First-principles data

Q: What does vdW-DF-cx give for the (11-20) face of V6Mo [#148] (t_film = 16.7 Å) (remark: doubtful: it includes the strain energy of another functional's geometry)?
A: The surface energy is 3.24 J/m2.

Q: What does DFT-PBEsol give for the (100) face of FeRhCu2 [#119] (t_film = 3.7 Å)?
A: The surface energy is 2.21 J/m2.